DFT results

Task: estimate the HSE06 result for C replacing O in baddeleyite-type hafnia (O site, CN = 3 (Hf), d_avg = 2.08 Å, M = 1 μB (q = +1), 0 μB (q = 0), metastable at q = 0) (remark: it has rearranged away from the named sites; one charge is never the lowest (negative U); the host also self-traps holes; such energies were too low in their lab check).
Answer: vertical PL energy, valence band hole captured by the defect at q = 0 1.94 eV and vertical photoionisation energy for hole release from charge state +1 4.77 eV